First-principles data

tetragonal PTO (P4mm, No. 99) by r2SCAN+rVV10 => net spin moment 0.00 μB per atom
Cu₁₂GeV₄Te₁₆ (I4̄3m, No. 217) by r²SCAN => ΔEf -0.21 eV atom⁻¹
Ag₂MgSn₂Cl₈ (Pnn2, No. 34) by r2SCAN+rVV10 => electron effective mass in the lightest direction 0.55 m0, effective electron mass mn* in the direction of largest mass 3.60 m0, vertical energy gap from the conduction band edge to the next band up 0.14 eV, minimum energy separation to the next conduction band for states near the CBM 0.00 eV, abs(Ec↑ − Ec↓) 0.00 eV, minimum eigenvalue of the hole effective-mass tensor 0.54 m0
Rb₃NbO₄(011) surface (Pnma, No. 62) by r²SCAN => specific surface energy 0.31 J m-2
LaRu₃B₂(213̄1) surface (P6/mmm, No. 191) by r²SCAN => specific surface energy 2.01 J m-2
BiMg₂VO₆(301) surface (Pnma, No. 62) by r²SCAN => specific surface energy 0.79 J m-2
Li₂BeO₂ (Pna2₁, No. 33) by an optimally tuned hybrid => calculated band gap Eg 9.60 eV
rutile niobium dioxide by r²SCAN => surface energy γ of the lowest-energy face in its most stable termination 1.18 J m-2, electron work function for the energetically most favorable surface orientation and termination 4.91 eV